Q: What does r2SCAN0 give for InGa2Sb3 (P63mc)?
A: The calculated lowest direct bandgap is 1.053 eV.

Task: estimate the r2SCAN-L result for Cd1 Mg1 S2 (Pmn21, orthorhombic) (+2.4% [001] uniaxial strain, lateral dimensions fixed).
Answer: calculated lowest direct bandgap 2.176 eV